rhombohedral LuGaAl2O6 [R3] by MACE-MPA-0+D3(BJ) (machine-learned potential) -> lowest optical phonon at the zone centre (negative if imaginary) 158.5 cm⁻¹
monoclinic ordered Sn1.5Ge0.5SiN4 [Pm], +3% biaxial strain in the (001) plane by MACE-MPA-0 (machine-learned potential) -> energy relative to the unstrained cell 16.29 meV/atom, mean in-plane stress, positive in tension 6.112 GPa
tetragonal CoNiSi4 [P4/mmm], -1% biaxial strain in the (001) plane by GGA-PBEsol -> strain normal to the (001) plane 1.238 %
AuCuSn2 [P3m1], -1.2% biaxial strain in the (0001) plane by optB88-vdW -> density of states within about 0.4 eV of the Fermi level 0.345 states/eV per atom, energy relative to the unstrained cell 2.966 meV/atom, mean in-plane stress, positive in tension -1.615 GPa
rhombohedral TiBiFe2O6 [R3], -2% biaxial strain in the (0001) plane by GGA-PBEsol -> lattice constant a 5.164 Å, lattice constant c 14.43 Å, density 6.946 g/cm³, mean distance to the nearest neighbour 1.970 Å, shortest distance from Fe to its first shell of neighbours 1.937 Å, longest distance from Fe to its first shell of neighbours 2.125 Å
orthorhombic RhCu3 [Cmme], at 6 GPa by GGA-PBE -> density of states within about 0.2 eV of the Fermi level 0.718 states/eV per atom
VSe2, sheet by GGA-PBE -> mean distance to the nearest neighbour 2.495 Å, height between the outermost atoms 3.151 Å, lattice constant a 3.351 Å, mean distance from the V site to its 6 nearest neighbours 2.495 Å
orthorhombic InF3 [Pnma], on the lattice of BiF3 by GGA-PBE -> calculated band gap 2.76 eV [measured: unstrained InF3 (R-3c): band gap = 8.2 eV]
trigonal HfTa2O6 [P-3m1] by MACE-MPA-0 (machine-learned potential) (remark: doubtful: it relaxed to a cell whose proportions differ from the given one's by over 8%) -> volume 10.6 Å³ per atom
orthorhombic ordered TiSn0.5Ge0.5O4 [Cmm2] by GGA-PBEsol -> bulk modulus 222 GPa
monoclinic ordered Sn0.5Si0.5O2 [P21] by r2SCAN meta-GGA -> mean electron effective mass 0.60 electron masses
orthorhombic MoAg [Cmmm], -2% biaxial strain in the (100) plane by GGA-PBE (remark: doubtful) -> lattice constant a 3.589 Å, lattice constant b 3.958 Å, lattice constant c 4.605 Å, longest distance from Ag to its first shell of neighbours 3.036 Å, strain normal to the (100) plane 3.568 %